According to GGA-PBEsol, Hg3PbS3Te in #31 (remark: without LO-TO splitting) has a highest zone-center phonon frequency of 286 cm-1.